Calculated properties

[r2SCAN] LiLuF4 (space group I41/a): pressure derivative of the band gap = 27.2 meV/GPa, computed hydrostatic deformation potential of the gap (dE_g/dlnV) = -2.50 eV, computed direct band gap deformation potential ∂E_g,dir/∂ln V = -2.35 eV, bulk modulus B = 92.2 GPa [experiment: bulk modulus 85 GPa (tetragonal I4_1/a, Birch-Murnaghan fit to experimental P-V data)]
[r2SCAN] La3Ni2Al7 (space group R-3m) (remark: metallic, and in good metals electrons carry most of the heat): K/μ = 1.57, compressional wave velocity = 5.50 km/s, transverse speed of sound = 3.23 km/s, v_m = 3.58 km/s, Debye temperature = 396 K, minimum lattice thermal conductivity = 0.92 W/m-K
[r2SCAN+U] silver manganese phosphate (space group P-1, no. 2): shear modulus G = 28.0 GPa, Young's modulus = 75.9 GPa, Poisson's ratio = 0.35, ρ = 4.97 g/cc, bulk modulus B = 71.7 GPa, universal anisotropy factor A_U = 1.6
[r2SCAN] SrMo2O4(PO4)2 (space group P21/c): atomic volume = 13.6 A^3/atom
[r2SCAN] Cr2FePd8 (space group C2/m, no. 12): intraband plasma frequency = 2.40 eV, RMS Fermi velocity = 2.05 ×10⁵ m/s, ρλ = 20.1 ×10⁻¹⁶ Ω m², ω_p,min = 2.24 eV, plasma frequency along the direction where it is highest = 2.65 eV, product of bulk resistivity and mean free path (ρ_0λ) along the optimal axis = 18.2 ×10⁻¹⁶ Ω m²
[r2SCAN+rVV10] Tl3LaNd2Te6 (space group C2/m, no. 12): energy separation between the two highest valence bands = 0.87 eV
[r2SCAN] Co2GaGe2 (space group C2/c, no. 15): ΔE_f = 0.01 eV per atom
[r2SCAN] MgAl2 (space group I4_1/amd, no. 141): first-neighbor distance r(Al–Al) = 2.90 Å, shortest Mg–Al distance = 2.90 Å
[r2SCAN+U] CsPuF5 (space group C2/c, no. 15): magnetic moment on the plutonium atom = 3.45 μ_B
[r2SCAN] Ta3NbC (space group C2/m, no. 12): average QTAIM charge of Ta = 0.62 e, average QTAIM charge of Nb = 0.11 e, average QTAIM charge of C = -1.96 e
[r2SCAN+rVV10] Ba5Cd2Sb4O2 (space group C2/m): distance to the convex hull = 0.0 meV per atom, cohesive energy of the solid = 3.92 eV per atom, ρ = 6.20 g/cc, formation energy with SOC = -1.562 eV per atom
[r2SCAN] La6Mg5Sb (space group Cmmm, no. 65): mean atoms-in-molecules (AIM) basin volume for La = 31.0 Å^3, mean atoms-in-molecules (AIM) basin volume for Mg = 29.1 Å^3, mean atoms-in-molecules (AIM) basin volume for Sb = 43.2 Å^3
[r2SCAN] Al2Np2O5 (space group P4/mmm, no. 123): atomic volume = 11.5 A^3/atom
[r2SCAN+U] CuSc2B4O10 (space group P2_1/c, no. 14): average QTAIM charge of Cu = 1.24 e, average QTAIM charge of Sc = 2.16 e, average QTAIM charge of B = 2.43 e, average QTAIM charge of O = -1.53 e
[r2SCAN with spin–orbit coupling] Gd2Mn3Sb4S12 (space group P-1, no. 2): Gd orbital magnetic moment (spin quantization axis along [0.04 0.31 1]) = 0.013 μ_B, Gd orbital magnetic moment (spin quantization axis along [0.13 1 −0.16]) = 0.015 μ_B
[r2SCAN] La2Co4GaGe3 (space group P-4m2, no. 115): occupation n_5d per La atom = 2.3, E_F-referenced center of mass of the occupied La 5d partial DOS = -2.69 eV, occupation n_4f per La atom = 0.2, E_F-referenced center of mass of the occupied La 4f partial DOS = -1.61 eV, occupation n_3d per Co atom = 7.9, E_F-referenced center of mass of the occupied Co 3d partial DOS = -1.87 eV
[r2SCAN] LaHf2Ir2 (space group I4/mmm, no. 139): average QTAIM charge of La = 1.48 e, average QTAIM charge of Hf = 1.44 e, average QTAIM charge of Ir = -2.18 e
[r2SCAN] Rb2Lu2(Te4O10)(TeO3)2 (space group P-1, no. 2): occupation n_5s per Te atom = 1.3, DOS-weighted average of E − E_VBM over occupied Te 5s states = -7.88 eV, occupation n_5p per Te atom = 1.9, DOS-weighted average of E − E_VBM over occupied Te 5p states = -3.97 eV, occupation n_2p per O atom = 5.0, DOS-weighted average of E − E_VBM over occupied O 2p states = -2.32 eV
[r2SCAN] Ba2NiRh3Sn4 (space group P-4m2, no. 115): shortest Ni–Sn distance = 2.63 Å, shortest Rh–Sn distance = 2.63 Å, shortest Ba–Ni distance = 3.47 Å
[r2SCAN+rVV10] TlAuPuSe3 (space group Cmcm, no. 63): hole effective mass along a = 1.2 m_0, hole effective mass along the b axis = 1.3 m_0, hole eff. mass (c direction) = 2.2 m_0
[r2SCAN+U] potassium cobalt formate (space group C2/c, no. 15): m*_h (5° off [101]) = 3.0 m_0, hole effective mass along the b axis = 10 m_0, m*_h (20° off [10−1]) = 20 m_0
[r2SCAN] Tb8CoGa3 (space group P63mc): shear modulus G = 29.2 GPa, Young's modulus = 74.7 GPa, Poisson's ratio = 0.28, ρ = 8.50 g/cc, bulk modulus B = 55.7 GPa, universal anisotropy factor A_U = 0.67
[r2SCAN] YPdP (space group Pnma): imaginary part of the interband dielectric function at 0.5 eV = 7.2, imaginary part of the interband dielectric function at 0.75 eV = 11, imaginary part of the interband dielectric function at 1 eV = 12, imaginary part of the interband dielectric function at 1.25 eV = 9.6, imaginary part of the interband dielectric function at 1.5 eV = 12, imaginary part of the interband dielectric function at 2 eV = 16
[r2SCAN] BeAs2 (space group P2_1/c, no. 14): pressure derivative of the band gap = -6.2 meV/GPa, computed hydrostatic deformation potential of the gap (dE_g/dlnV) = 0.44 eV, computed direct band gap deformation potential ∂E_g,dir/∂ln V = 0.77 eV, bulk modulus B = 71.2 GPa